First-principles data

## ordered ZnSe<sub>0.25</sub>S<sub>0.75</sub> (P-43m, cubic), Mo<sub>Zn</sub>, ordered alloy
HSE results
d<sub>min</sub>(Mo–S), q = +2: 2.31 Å
off-center displacement of Mo (charge state +2): 0.04 Å
d<sub>min</sub>(Mo–S), q = +1: 2.37 Å
off-center displacement of Mo (charge state +1): 0.20 Å
d<sub>min</sub>(Mo–S), q = 0: 2.41 Å
off-center displacement of Mo (charge state 0): 0.27 Å